crystal	system	method	remark	result
amorphous indium gallium zinc oxide with an atomic ratio of In:Ga:Zn = 1:3:6	Zn atom (bonded to 4 O; 3.77 Å from the defect) at an O vacancy holding one H (charge +1; as H on metal; the missing O was bonded to 1 Ga and 3 Zn; nearest metals Ga at 1.7 Å, Zn at 2.0 Å, Zn at 2.1 Å, Zn at 2.6 Å and Zn at 3.4 Å)	r2SCAN	such values missed their lab check; a learned potential made the glass	⁶⁷Zn quadrupolar coupling constant C_Q 14.8 MHz; electric field gradient asymmetry parameter 0.10
amorphous In-Ga-Zn oxide (In:Ga:Zn = 3:1:1)	Zn atom (bonded to 4 O; 3.41 Å from the defect) at interstitial H (charge -1; as a hydroxyl; nearest metals Ga at 2.6 Å, Ga at 2.7 Å, In at 2.7 Å, In at 2.8 Å and In at 3.2 Å)	r2SCAN	such values missed their lab check; a learned potential made the glass; metals trap two of the electrons, and in HSE06 such forms are almost never as stable as charge +1	⁶⁷Zn quadrupolar coupling constant C_Q 38.9 MHz; electric field gradient asymmetry parameter 0.28
amorphous Ga-Zn mixed oxide with a molar Ga-to-Zn ratio of 5:1	Zn atom (bonded to 5 O; 3.13 Å from the defect) at interstitial H (charge +1; as a hydroxyl; nearest metals Ga at 2.4 Å, Ga at 2.4 Å, Ga at 2.6 Å, Zn at 2.7 Å and Zn at 3.1 Å)	r2SCAN	such values missed their lab check; a learned potential made the glass	⁶⁷Zn quadrupolar coupling constant C_Q -26.3 MHz; electric field gradient asymmetry parameter 0.57
amorphous Ga-Zn oxide (Ga:Zn = 1:1)	Zn atom (neighbours O at 1.97, 2.00 and 2.00 Å; H at 1.57 Å; nearest metal Ga at 2.70 Å; 1.57 Å from the defect) at an O vacancy holding one H (charge -1; as H on metal; the missing O was bonded to 1 Ga and 3 Zn; nearest metals Zn at 1.7 Å, Ga at 1.7 Å, Zn at 1.8 Å, Zn at 2.1 Å and Zn at 3.7 Å)	LAK on r²SCAN geometries	such values missed their lab check; a learned potential made the glass; it may ionize in a larger cell; metals trap two of the electrons	⁶⁷Zn quadrupolar coupling constant C_Q 31.2 MHz; electric field gradient asymmetry parameter 0.70
amorphous In-Zn mixed oxide with a molar In-to-Zn ratio of 5:1	Zn atom (bonded to 4 O at 1.92 to 2.08 Å), defect-free, quenched sample 7	r2SCAN	such values missed their lab check; a learned potential made the glass; the sign means little, as η is near 1	⁶⁷Zn quadrupolar coupling constant C_Q 28.6 MHz; electric field gradient asymmetry parameter 0.95
amorphous In-Ga-Zn oxide (In:Ga:Zn = 5:1:3)	Zn atom (bonded to 4 O; 2.91 Å from the defect) at an O vacancy with one H 3.7 Å away (charge +1; as H on metal; the missing O was bonded to 3 In and 1 Zn; the metals nearest to the vacant site are Zn at 1.6 Å, In at 2.1 Å, In at 2.6 Å, Zn at 3.0 Å and In at 3.0 Å)	LAK on r²SCAN geometries	such values missed their lab check; a learned potential made the glass	⁶⁷Zn quadrupolar coupling constant C_Q -19.6 MHz
amorphous In-Zn oxide (In:Zn = 1:1)	Zn atom (bonded to 4 O at 1.89 to 2.00 Å), defect-free, quenched sample 7	r2SCAN	such values missed their lab check; a learned potential made the glass	⁶⁷Zn quadrupolar coupling constant C_Q -21.8 MHz; electric field gradient asymmetry parameter 0.13
amorphous indium gallium zinc oxide with an atomic ratio of In:Ga:Zn = 2:1:2	Zn atom (bonded to 4 O; 3.48 Å from the defect) at an O vacancy with one H 2.9 Å away (charge -1; as H on metal; the missing O was bonded to 2 Ga and 1 Zn; the metals nearest to the vacant site are In at 2.1 Å, In at 2.1 Å, Zn at 2.2 Å, Zn at 3.3 Å and Ga at 3.4 Å)	HSE06 on r²SCAN geometries	such values missed their lab check; a learned potential made the glass; it may ionize in a larger cell; metals trap two of the electrons, and in HSE06 such forms are almost never as stable as charge +1; includes a lasting rearrangement of the glass	⁶⁷Zn quadrupolar coupling constant C_Q 21.1 MHz